Computed values

Task: estimate the DFT (r2SCAN) result for a complex of a vacant Si site and H in an interstitial position in 4H-silicon carbide in P6<sub>3</sub>mc, #186 (lowest formation energy configuration for each q) (remark: not checked against measurements).
Answer: lowest principal value of the force dipole tensor at defect charge q = 0 (positive when it dilates the crystal) 3.1 eV, intermediate principal elastic dipole component, charge 0 (sign convention: positive = expansive) 5.9 eV and largest principal value of the elastic dipole tensor in charge state 0 (positive for lattice expansion) 6.9 eV

Q: What does r2SCAN-D4/SMD//B3LYP-D4 give for aqueous silicon–hydrogen bond oxidation in the Si(SiH<sub>3</sub>)<sub>3</sub>–H cluster model of Si with H<sub>2</sub>O<sub>2</sub> as the oxidizer (2 extra explicit H2O, [etchant] = 1 M, multistep oxidation pathway) (remark: this method missed its lab check)?
A: The Gibbs free energy of the reactant complex relative to the separated reactants at 25 °C is 26.8 kJ mol⁻¹, the G<sub>rel</sub> of the 1st TS (forming Si–O bond, 25 °C, zero at separated reactants) is 118.7 kJ mol⁻¹, the Gibbs energy of the addition intermediate at 25 °C measured from the isolated reactants is 107.3 kJ mol⁻¹, the ΔG‡ of TS2 measured from the separated reactants at 25 °C (H–O formation with Si–H and O–O scission) is 104.4 kJ mol⁻¹ and the Gibbs free energy change from the separated reactants to the product complex at 25 °C is -381.4 kJ mol⁻¹.

Q: What does r2SCAN with a full core hole give for an O atom (neighbours Ga at 1.83 Å (which has 4 O), Zn at 1.91 Å (4 O), Ga at 1.91 Å (5 O)) in amorphous Ga-Zn oxide (Ga:Zn = 5:1) (defect-free, quenched sample 3, 1 eV broadening, energy scale calibrated to ZnO's measured peak) (remark: such values missed their lab check; a learned potential made the glass)?
A: The O K-edge XANES onset energy at σ = 0.25 Mb is 532.41 eV, the O K-edge XAS centroid (528–548 eV) is 538.89 eV, the position of the 1st of 3 absorption peaks at the O K edge is 534.0 eV, the hν at the 2nd of 3 O K-edge absorption maxima is 541.5 eV and the energy of the 3rd of 3 peaks in the O K-edge XAS spectrum is 543.9 eV.

Task: estimate the r2SCAN+rVV10 on rev-vdW-DF2 geometries result for an ordered monolayer of the phosphonic acid C11H25O3P (R-PO(OH)2 → RPO3H* + ½ H2, R = undecyl) on clean Ta(110) (coverage 3.72 molecules nm⁻², 2 per surface cell) (remark: this kind of calculation missed its lab check; such changes were mostly too negative).
Answer: work function shift relative to the uncoated surface -2.54 eV